First-principles data

formula; symmetry; system; method; remark; result
CrTaN2; P-6, No. 174; -; PW91; -; "density of states within about 0.4 eV of the Fermi level 0.475 states/eV per atom; spin polarisation near the Fermi level 63.54 %; largest spin moment on one atom 1.655 μB"
YPd3N2I2; Cc; -; r²SCAN; -; density of states within about 0.4 eV of the Fermi level 0.354 states/eV per atom
Zn3Ni4La2Ge3; P6/mmm, No. 191; (0001) biaxial strain, ε = +1.2%; GGA-PBE; -; density of states within about 0.4 eV of the Fermi level 0.561 states/eV per atom
Mo3WHf2N6; P3m1, No. 156; at 6 GPa; r²SCAN; -; density of states within about 0.4 eV of the Fermi level 0.376 states/eV per atom
TiZr2HfN4; Imma, No. 74; Imma configuration, 46% heteroatomic pairs; GGA-PBE; -; "density of states within about 0.4 eV of the Fermi level 0.369 states/eV per atom; energy relative to the Cmmm order -14.13 meV/atom"
Ir6ScBaSi4; P6/mmm, No. 191; at 6 GPa; LDA; doubtful; density of states within about 0.4 eV of the Fermi level 0.330 states/eV per atom
VMnNaF6; P42nm, No. 102; (001) biaxial strain, ε_∥ = +1%, ε_⊥ = 0; GGA-PBEsol; -; "density of states within about 0.4 eV of the Fermi level 0.460 states/eV per atom; spin polarisation near the Fermi level 100 %; largest spin moment on one atom 4.425 μB; energy relative to the unstrained cell 0.730 meV/atom; mean in-plane stress, positive in tension 1.458 GPa"
Co7PtGe7Si; Cm, No. 8; (010) biaxial strain, ε = -2%; r2SCAN+rVV10; doubtful; density of states within about 0.4 eV of the Fermi level 0.539 states/eV per atom
TaNbP2; P-6; -; RPBE; -; density of states within about 0.4 eV of the Fermi level 0.408 states/eV per atom
MoSi7C8; R3m, No. 160; +0.5% [0001] uniaxial strain; GFN1-xTB (tight binding); -; density of states within about 0.4 eV of the Fermi level 0.125 states/eV per atom
InSrGe; Pnma, No. 62; +2% [100] uniaxial strain; GGA-PBEsol; -; "density of states within about 0.4 eV of the Fermi level 0.352 states/eV per atom; energy relative to the unstrained cell 2.144 meV/atom; uniaxial stress, positive in tension 1.424 GPa"
Au5Pd3Sn8; P-3m1; -0.75% biaxial strain in the (0001) plane; GGA-PBEsol; -; "density of states within about 0.4 eV of the Fermi level 0.365 states/eV per atom; energy relative to the unstrained cell 1.038 meV/atom; mean in-plane stress, positive in tension -1.063 GPa"